DFT results

* monoclinic CdZn2Te3 (Cc), under biaxial strain of -1.5% in the (001) plane: DFT (r2SCAN) softest optical mode frequency at q = 0 (negative if unstable) 36.30 cm^-1, ⟨ε∞⟩ 7.762, zero-frequency electronic refractive index (directional average) 2.786
* rhombohedral Pd3InSnBi (R3), cell parameters taken from Au3InSnBi: MACE-MPA-0 (machine-learned potential) softest optical mode frequency at q = 0 (negative if unstable) 30.81 cm^-1
* LaYTl2S4 (P2/m): LAK (remark: doubtful: it includes the strain energy of another functional's geometry) ΔEf -1.82 eV atom⁻¹
* cubic TiAuAl (F-43m): LAK ΔEf -0.42 eV atom⁻¹
* Mn3Ru (Pm-3m): LAK (remark: doubtful: a missing or small moment may come from starting with too little spin, or none) volume per atom 11.7 Å^3/atom
* VSSe (P3m1): HISS highest spin magnetic moment among all atomic sites 1.396 Bohr magnetons
* WRh4 (I4/m): DFT (r2SCAN) electronic density of states near the Fermi level (within about 0.2 eV) 1.143 states/eV per atom
* Ga2AlBP4 (R3m), -2.25% biaxial strain in the (11-20) plane: HSE12s calculated minimum vertical band gap 1.505 eV